Computed values

When ordered In0.5Al0.25Ga0.25P (Pm) is calculated with PBE+D3(BJ), the mixing energy relative to InAlP2 and InGaP2 in the Pmn21 structure is 0.553 meV per atom.